DFT results

formula; system; theory; remark; result
tetragonal (P42/nmc) phase of ZrO2 doped with Y on 6.25% of cation sites, with 1.56% of the O sites vacant for charge compensation; on a (001) polar-phase template at +1% epitaxial strain, in its own energetically favored orientation, one Zr30Y2O63 quasirandom configuration; r2SCAN+rVV10; -; "volume per cation site 34.67 Å³; mean in-plane stress (positive if tensile) 5.6 GPa"
In-doped polar orthorhombic HfO2 (Pca2₁) with In on 6.25% of cation sites and charge-compensating vacancies on 1.56% of O sites; (001) layer biaxially strained by -2%, one Hf30In2O63 quasirandom cell, no configurational averaging; r2SCAN+rVV10; -; "volume per cation site 32.41 Å³; mean polar displacement of the anions from their fluorite sites 0.279 Å; mean in-plane stress (positive if tensile) -10.2 GPa"
zinc blende Ga0.75Sc0.25N with Gd on 12.5% of the cation sites; stress-free, one quasi-random Ga30Sc12Gd6N48 cell; r2SCAN+rVV10; -; volume per cation site 25.67 Å³
tetragonal (P42/nmc) Hf0.5Zr0.5O2 with Gd on 6.25% of the cation sites, Ga on 6.25% of the cation sites and compensating vacancies on 3.12% of the O sites; stress-free, one quasi-random Hf14Zr14Gd2Ga2O62 cell; r2SCAN+rVV10; -; volume per cation site 33.27 Å³
cubic zinc-blende Al0.83Sc0.17N with 16.7% of the cations substituted by La; fully relaxed, single Al32Sc8La8N48 SQS; r2SCAN+rVV10; -; volume per cation site 24.91 Å³
polar orthorhombic (Pca21) HfO2 with Nd on 6.25% of the cation sites and compensating vacancies on 1.56% of the O sites; stress-free, one quasi-random Hf30Nd2O63 cell; r2SCAN+rVV10; -; "volume per cation site 33.68 Å³; mean polar displacement of the anions from their fluorite sites 0.276 Å"
antipolar orthorhombic Pbca HfO2; lattice-matched to the polar phase's (101) plane under +2% biaxial strain, in its own preferred orientation by energy; r2SCAN+rVV10; -; "volume per cation site 33.75 Å³; mean in-plane stress (positive if tensile) 8.8 GPa"
lanthanum-doped wurtzite AlN (4.17% of cation sites); zero external stress, single Al46La2N48 SQS cell, lowest-lying free (unconstrained) switching path found, 48-f.u. cell; r2SCAN+rVV10; -; "volume per cation site (at the transition state) 21.95 Å³; c/a ratio (at the transition state) 1.632; calculated band gap (at the transition state) 3.76 eV"
boron-doped wurtzite GaN (16.7% of cation sites); (0001)-oriented film at -3% biaxial strain, single Ga40B8N48 special quasirandom structure, lowest unconstrained polarization-switching path found for 48 formula units; r2SCAN+rVV10; -; "volume per cation site (at the transition state) 20.29 Å³; c/a ratio (at the transition state) 1.774; calculated band gap (at the transition state) 2.78 eV"
yttrium-doped wurtzite Al0.75Sc0.25N (16.7% of cation sites); Al28Sc12Y8N48 SQS (one configuration), (0001) film strained biaxially by +2%, homogeneous +P to -P or reverse switching through the layered hexagonal structure; r2SCAN+rVV10; -; "volume per cation site (at the transition state) 23.05 Å³; c/a ratio (at the transition state) 1.333; calculated band gap (at the transition state) 1.68 eV"
O-substituted wurtzite Al0.75Sc0.25N (anion-site fraction 6.25%) with compensating cation vacancies (cation-site fraction 2.08%); (0001) layer biaxially strained by -1%, one Al35Sc12N45O3 quasirandom cell, no configurational averaging; r2SCAN+rVV10; -; "volume per cation site 22.23 Å³; c/a ratio 1.583; mean internal parameter u 0.3889; mean in-plane stress (positive if tensile) -3.6 GPa"
polar orthorhombic (Pca21) ZrO2 with Sc on 12.5% of the cation sites and Ta on 12.5% of the cation sites; stress-free, one quasi-random Zr24Sc4Ta4O64 cell, uniform polarization reversal with the polar and spacer layers swapping roles; r2SCAN+rVV10; another path to the same state is lower; "volume per cation site (at the transition state) 35.48 Å³; calculated band gap (at the transition state) 4.54 eV"
Ga-doped polar orthorhombic Hf0.5Zr0.5O2 (Pca2₁) with Ga on 6.25% of cation sites and charge-compensating vacancies on 1.56% of O sites; film orientation (111), biaxial strain +1%, one Hf15Zr15Ga2O63 SQS, switching path: uniform, polar ↔ spacer layer swap; r2SCAN+rVV10; -; "volume per cation site (at the transition state) 33.73 Å³; calculated band gap (at the transition state) 4.18 eV"
wurtzite GaN with Gd on 16.7% of the cation sites; (0001) film at -1% biaxial strain, one quasi-random Ga40Gd8N48 cell, lowest unconstrained path found for polarization reversal in 48 formula units; r2SCAN+rVV10; 4f levels left out; "volume per cation site (at the transition state) 24.73 Å³; c/a ratio (at the transition state) 1.652; calculated band gap (at the transition state) 2.05 eV"
zincblende Al0.67Sc0.33N containing substitutional Ca (4.17 at.%, cation basis) and O (4.17 at.%, anion basis); fully relaxed, single Al30Sc16Ca2N46O2 SQS; r2SCAN+rVV10; -; volume per cation site 23.74 Å³
Sc/F co-substituted polar orthorhombic ZrO2, Sc at 6.25% of the cation sublattice and F at 3.12% of the anion sublattice; stress-free boundary conditions, one quasirandom Zr30Sc2O62F2 simulation cell, whole-cell polarization switching that swaps polar and spacer layers; r2SCAN+rVV10; "the band's highest image may be no saddle; another path to the same state is lower"; "volume per cation site (at the transition state) 36.55 Å³; calculated band gap (at the transition state) 5.03 eV"
polar orthorhombic (Pca21) HfO2 with Pb on 3.12% of the cation sites and compensating vacancies on 1.56% of the O sites; stress-free, one quasi-random Hf31PbO63 cell, uniform polarization reversal with the polar and spacer layers swapping roles; r2SCAN+rVV10; another path to the same state is lower; "volume per cation site (at the transition state) 35.28 Å³; calculated band gap (at the transition state) 3.78 eV"
Ca-Ti codoped zincblende GaN with 12.5% and 12.5% of the cations replaced, respectively; fully relaxed, single Ga36Ca6Ti6N48 SQS; r2SCAN+rVV10; -; volume per cation site 24.20 Å³
Ga/Nb co-substituted Pca2₁ HfO2 (Ga on 12.5% of cation sites, Nb on 12.5% of cation sites); fully relaxed, single Hf24Ga4Nb4O64 SQS; r2SCAN+rVV10; -; "volume per cation site 32.67 Å³; mean polar displacement of the anions from their fluorite sites 0.235 Å"
wurtzite AlN co-doped with Ca (8.33% of cation sites) and Ti (8.33% of cation sites); (0001) layer biaxially strained by +3%, one Al40Ca4Ti4N48 quasirandom cell, no configurational averaging; r2SCAN+rVV10; -; "volume per cation site 22.71 Å³; c/a ratio 1.493; mean internal parameter u 0.3968; mean in-plane stress (positive if tensile) 10.2 GPa"
tetragonal Hf0.5Zr0.5O2 in P42/nmc with Ca at 3.12% of the cation sites, compensating O vacancies at 1.56% and non-compensating O vacancies at 1.56% of the O sites; fully relaxed, single Zr16Hf15CaO62 SQS; r2SCAN+rVV10; -; volume per cation site 33.28 Å³
HfO2 + 6.25 at.% Fe (cation basis), orthorhombic Pbca, antipolar, with 1.56% of O sites empty to balance the dopant charge; fully relaxed, single Hf30Fe2O63 SQS; r2SCAN+rVV10; -; "volume per cation site 32.74 Å³; net spin moment of the cell (from a start with parallel spins) 10 μB"
Sb-doped polar orthorhombic ZrO2 (Pca2₁) with Sb on 18.8% of cation sites and charge-compensating vacancies on 4.69% of O sites; zero stress, single Zr26Sb6O61 SQS, homogeneous polarization switching via Pbcm, O ions crossing the cation planes; r2SCAN+rVV10; -; "volume per cation site (at the transition state) 34.13 Å³; calculated band gap (at the transition state) 2.45 eV"
yttrium-doped wurtzite AlN (50% of cation sites); zero pressure, single Al24Y24N48 SQS realization, uniform (no nucleation or domain walls) switching through the layered hexagonal structure; r2SCAN+rVV10; -; "volume per cation site (at the transition state) 26.91 Å³; c/a ratio (at the transition state) 1.291; calculated band gap (at the transition state) 1.59 eV"